DFT results

When the (101) surface of SrLaNiSn [Pnma] is calculated with r²SCAN (remark: on (101), next to La, Sn and Sr), the dissociative chemisorption energy of N<sub>2</sub> with fragments on neighbouring sites at the r²SCAN level is -4.15 eV. We ran r²SCAN on a (210) slab of TaWB<sub>2</sub> [P2<sub>1</sub>/m] (remark: on (210), next to B, Ta and W) and found that its dissociative chemisorption energy of N<sub>2</sub> with fragments on neighbouring sites at the r²SCAN level is -2.41 eV. We ran r²SCAN on the (101) surface of ScCoGa [Pnma] (remark: on (101), next to Co and Sc) and found that its dissociative chemisorption energy of N<sub>2</sub> with fragments on neighbouring sites at the r²SCAN level is -1.93 eV. We ran r²SCAN on a (191) slab of Ta<sub>2</sub>Os<sub>5</sub>Ga<sub>2</sub> [Cmcm] (remark: on (191), next to Ga, Os and Ta) and found that its dissociative chemisorption energy of N<sub>2</sub> with fragments on neighbouring sites at the r²SCAN level is -0.71 eV. We ran r²SCAN on a (010) slab of LaRuSnH [Pnma] (remark: on (010), next to La, Ru and Sn) and found that its dissociative chemisorption energy of N<sub>2</sub> with fragments on neighbouring sites at the r²SCAN level is -0.94 eV.